compound & space group & method & volume [Å³/atom] \\
\hline
hexagonal MoRu$_2$Ni & P$\bar{6}$m2 & HSE06 & 13 \\